Simulation summary

Ag6GaSb (space group Pmm2) by PET-OMAD-S (machine-learned potential) -> Hill shear modulus 22.69 GPa, isotropic Young's modulus in the Voigt–Reuss–Hill (VRH) scheme 62.93 GPa
rutile CrO2 (space group P42/mnm) by DFT (PBE) -> DOS near EF (about ±0.2 eV) 0.210 states/eV per atom, spin polarisation of the electronic states near the Fermi level 100 %, highest spin magnetic moment among all atomic sites 2.248 μB